Calculated properties

near-interface N_O in an a-Al2O3/a-InGa3Zn2O8 stack, 0.7 Å from interface 1 in a-Al2O3, coordinated by 3 Al / HSE (remark: one site in one model; includes a wider rearrangement of the stack; not converged with the cell's size; this method missed its lab check) / thermodynamic transition level ε(+1/0) relative to the valence band maximum of amorphous InGa3Zn2O8 1.98 eV / conduction band minimum of amorphous InGa3Zn2O8 minus the (+1/0) charge transition level 0.88 eV / thermodynamic transition level ε(+1/0) relative to the valence band maximum of amorphous Al2O3 1.71 eV / conduction band minimum of amorphous Al2O3 minus the (+1/0) charge transition level 3.73 eV